DFT results

## CuAu-ordered AlGaAs$_2$ in P$\bar{4}$m2, Fe interstitial, an ordered alloy
DFT (r2SCAN) results
shortest Fe–As separation, defect charge +2: 2.44 Å
shortest Fe–Ga separation, defect charge +1: 2.52 Å
shortest Fe–Ga separation, defect charge 0: 2.47 Å